crystal  space group  theory  energy of formation [eV/atom]
ordered Ta0.0625Nb0.9375B  Cmm2  r2SCAN  -0.85
Zn2Mg5  Ibam  r2SCAN  -0.05
ordered PbTe0.5Se0.5  R-3m  r²SCAN+rVV10  -0.57
Sc2Sr3O6  I4/mmm  r2SCAN  -3.37